| Compound | Space group | System | Functional | Result |
|---|---|---|---|---|
| Zr6C2O | P4_2/mnm, #136 | - | r2SCAN | DOS near E_F (about ±0.4 eV) 0.545 states/eV per atom |
| ZrTa2W8 | C2/m | - | rev-vdW-DF2 | DOS near E_F (about ±0.4 eV) 0.525 states/eV per atom |
| CoCuO4 | I4_1md, #109 | under 8 GPa pressure | LDA | DOS near E_F (about ±0.4 eV) 0.762 states/eV per atom; spin polarization around the Fermi energy -7.62 %; maximum local spin moment 0.826 μ_B |
| Ca5Cd2 | C2/c, #15 | - | PBEsol | DOS near E_F (about ±0.4 eV) 0.965 states/eV per atom |